Compound	Symmetry	System	Theory	Remark	Fraction of the Fermi surface area on open sheets [%]
Ni3Mo	#59	in the setting with a < b	DFT-r2SCAN	not checked against measurements	100